{"compound": "amorphous Al₂O₃ with a crystalline Nb₃ZrC₄ metal gate, with 2 O/nm² at the interface", "method": "r2SCAN with HSE06 band edges", "remark": "a learned potential made the glass; doubtful", "Φ_Bp [eV]": 3.097}
{"compound": "amorphous Ta₀.₇Al₀.₃O₁.₈₉N₀.₂₁ gate dielectric on 4H-SiC", "method": "r²SCAN", "remark": "a learned potential made the glass", "dielectric film density [g/cc]": 6.134, "ion-clamped dielectric constant of the insulator": 3.740}